Computed values

Crystal  Symmetry  System  Functional  Remark  Vertical luminescence energy for valence-band hole capture, initial defect charge -1 [eV]  Vertical excitation energy from the VBM to the defect level, initial charge state 0 [eV]
monoclinic HfO2  P21/c  interstitial F, net spin 1 μB at charge 0 and 0 μB at charge -1, in a metastable form at charge -1  DD-r²SCAN  the host also self-traps holes; such values missed their lab check  0.59  4.12